| Formula | Space group | Case | Method | Remark | Result |
|---|---|---|---|---|---|
| (101) face of α-cristobalite (SiO₂) bearing 4.9 single silanols (≡Si–OH) per square nanometre | - | reaction O-In(NMe2)2* + NH3 → O-In(NH2)(NMe2)* + HNMe2 (co-reactant's ligand exchange; following O-H* + In(NMe2)3 → O-In(NMe2)2* + HNMe2; the grafted In is bonded to one O and one OH of the surface), A_cell = 1.63 nm² | rev-vdW-DF2//r²SCAN+rVV10 | r2SCAN+rVV10 missed its lab check on barriers; a barrierless path may exist; a higher saddle may lie on the way; a lower path may exist; the saddle covers only a later part of the step; the saddle covers only part of the step; the starting surface has a lower form | reverse barrier (from the adsorbed products) 0.06 eV |
| InGaZnO₄ (amorphous, quench rate = 3 K/ps) | - | Ga atom (with a share of the trapped electrons; neighbours O at 1.93, 2.03, 2.03 and 2.07 Å; nearest metal Ga at 2.60 Å; 1.21 Å from the defect) at an O vacancy with one H 3.7 Å away (charge -1; as H on metal; the missing O was bonded to 1 In, 1 Ga and 2 Zn; the metals nearest to the vacant site are Ga at 1.2 Å, Ga at 1.7 Å, Ga at 2.8 Å, Zn at 3.0 Å and In at 3.3 Å) | LAK ΔSCF on r²SCAN geometries | not checked against measurements; a learned potential made the glass; it may ionize in a larger cell; metals trap two of the electrons, and in HSE06 such forms are almost never as stable as charge +1; without the cell's charged background, about 0.2 eV higher per unit of positive charge | core-level Ga 2p binding-energy shift (relative to its element's mean in the defect-free film) -0.49 eV |
| transfer of one hydrogen atom from (CH₃)₂NNH₂* to the surface, leaving CH₃N(CH₂)NH₂*, on Mo(110) initially covered with 2.3 Cp rings/nm² | - | slab cell with a surface area of 1.75 nm² | harmonic transition-state theory on RPBE//rev-vdW-DF2 | any barrier to entering the layer is left out; may be too fast, as any rise to the separated fragments isn't counted | log10 of the reaction probability per collision from the gas (300 °C, if the layer doesn't block it) -14.9 |
| HfSiO4 | I41/amd | La on Hf's site next to Ti on Hf's site, charge -1, atom: O with 1 Si at 1.58 Å, 1 Hf at 1.98 Å and 1 Ti at 2.69 Å, 2.7 Å from the defect | HSE06 ΔSCF on r²SCAN geometries | such values missed their lab check | core-level O 1s binding-energy shift (relative to the perfect crystal) -0.94 eV |
| monolayer MoS₂ | - | one impact of a neutral 25 eV Ne atom, incidence ⊥ surface, two top-layer S atoms 1.44 and 1.89 Å off the incident axis, slab T = 0 K, depth from the top host atom (+ below, − above) | r²SCAN molecular dynamics | one trajectory, not a mean | gain in potential energy (at 212.9 fs) 10.46 eV; gain in potential energy (at 424.9 fs) 8.67 eV |
| c-boron nitride | - | complex of O replacing N and a B vacancy, charge -1, spin 1/2, about Cs symmetry, nucleus: B with 4 N at 1.51 to 1.59 Å, 1.51 Å from the atom with the most spin | HSE | in a test radical the isotropic part was over 25% off the all-electron value | principal ¹¹B hyperfine value (smallest in size) -13.4 MHz; principal ¹¹B hyperfine value (middle in size) -20.9 MHz; principal ¹¹B hyperfine value (largest in size) -21.7 MHz; core-polarization part of the isotropic ¹¹B hyperfine coupling 2.14 MHz |
| monoclinic gallia | - | Ag replacing Ga, charge +1, spin 1/2, on the Ga site with 6 O at a mean 2.00 Å, about C1 symmetry, nucleus: Ga with 4 O at 1.83 to 1.85 Å, 1.85 Å from the atom with the most spin | DD-PBE0 on HSE06 geometries | - | quadrupole coupling eQVzz/h of ⁶⁹Ga 12.9 MHz; net spin on the atom (in its Voronoi cell) 0.001 electrons |
| a regular Al-O bond near the interface of Al2O3 on Si(001) | - | 1.8 Å into the amorphous Al2O3 from interface 1, the upper (001) face of Si against Al2O3, total charge 0, reaction: Al-O + H2 → Al-H + H-O | r²SCAN | one path at one site in one model; not checked against measurements | energy of the initial state relative to the neutral site alone and H2 in the gas 0.13 eV; energy of the transition state relative to the neutral site alone and H2 in the gas 1.54 eV; energy of the final state relative to the neutral site alone and H2 in the gas 1.08 eV |
| Ru (ruthenium metal) | P6₃/mmc | ordered Ta-for-Ru substitution (1 per 16 Ru sites), neutral Ru₁₅Ta supercell, space group P6̄m2, uniaxial tension along [0001], all other stress components relaxed | RPBE | - | true tensile stress (at 1% tensile strain) 4.85 GPa; true tensile stress (at 2.5% tensile strain) 11.6 GPa; true tensile stress (at 5% tensile strain) 21.4 GPa; true tensile stress (at 7.5% tensile strain) 29.6 GPa; true tensile stress (at 8.8% tensile strain) 32.7 GPa; true tensile stress (at 10% tensile strain) 35.1 GPa |
| a 2-atom Mo cluster on monolayer MoTe2 | - | lowest form found, unreacted with the surface | r²SCAN+rVV10 | this method missed its lab check; an atom lies within the surface; the cluster lies on the sheet's other side; rests on an intact structure that is metastable against reacting with the surface | binding energy per atom against isolated adatoms (positive if bound) -1.11 eV; energy to detach one atom as an isolated adatom -2.21 eV |
| Ta5N6 | P63/mcm | Mo migration by the interstitial mechanism | PBEsol on r²SCAN geometries | not checked against measurements; a lower path may be missing; may be a little too low, as the path may rely on the cell's periodic images | migration barrier (within the (001) plane) 4.18 eV; upper bound on the migration barrier (in all three dimensions) 6.69 eV; solution energy at the highest saddle (against bulk Mo) 6.63 eV |
| amorphous In-Ga-Zn oxide (In:Ga:Zn = 2:1:3) | - | O atom (bonded to 2 In and 2 Zn at 1.93 to 2.19 Å), defect-free, quenched sample 7 | HSE06 on r²SCAN geometries | such values missed their lab check; a learned potential made the glass; the sign means little, as η is near 1 | quadrupole coupling C_Q of ¹⁷O 2.50 MHz |
| isolated Sn(ads) at step B (triangular microfacet) of Pt(111) | - | - | transition-state theory on PBEsol | the same calculation in r2SCAN+rVV10 missed its lab check on barriers | rate per path of hopping on the terrace (25 °C) 5.5e+08 s⁻¹; rate per path of hopping on the terrace (100 °C) 2.8e+09 s⁻¹; rate per path of hopping on the terrace (250 °C) 1.8e+10 s⁻¹; rate per path of hopping on the terrace (400 °C) 5e+10 s⁻¹ |
| non-crystalline In–Ga–Zn oxide with [In]:[Ga]:[Zn] = 2:3:1 | - | H atom (neighbours Ga at 1.58 Å (which has 3 O); nearest O at 2.50 and 2.62 Å) at an O vacancy with one H 6.0 Å away (charge -1; as H on metal; the missing O was bonded to 1 In and 2 Ga; the metals nearest to the vacant site are In at 2.0 Å, Zn at 2.3 Å, Ga at 2.5 Å, Ga at 3.0 Å and In at 3.1 Å) | r²SCAN | such values missed their lab check, which had only other elements; a learned potential made the glass; it may ionize in a larger cell; metals trap two of the electrons, and in HSE06 such forms are almost never as stable as charge +1 | quadrupole coupling C_Q of ²H 0.068 MHz; field-gradient asymmetry η 0.18 |
| theta-Al2O3 | C2/m | N on O's site next to a vacancy of Al, charge 0, spin 1, on the Al site with 4 O at a mean 1.77 Å and the O site with 3 Al at a mean 1.83 Å, about Cs symmetry, nucleus: Al with 6 O at 1.89 to 1.98 Å, part of the defect, 3.75 Å from the atom with the most spin | HSE | the isotropic part lacks core polarization | isotropic ²⁷Al hyperfine coupling a -0.07 MHz; axial ²⁷Al hyperfine coupling b (A∥ = a + 2b) 0.36 MHz |
| AlF3 | - | recoiling F atom, α-AlF3 structure, bonded to 2 Al, 176-atom cell at 0 K, kicked along [-0.74 -0.26 1 0.58], 97° from pointing at a bonded neighbour, on a line that passes 0.1 Å from the F atom 2.9 Å ahead, one trajectory after a recoil of 24.8 eV | PBEsol on r²SCAN geometries | not checked against measurements | energy stored in the relaxed damage 5.28 eV |